PBEsol on HSE06 geometries predicts that the complex formed by substitutional Lu on the Hf site and substitutional W on the Hf site in monoclinic HfO2 (space group P2_1/c) (charge 0, spin 1/2, about C1 symmetry) has a net unpaired spin on all hafnium atoms combined of 0.06 electrons, a net unpaired spin on all lutetium atoms combined of 0.00 electrons, a net unpaired spin on all oxygen atoms combined of 0.25 electrons and a net unpaired spin on all tungsten atoms combined of 0.69 electrons.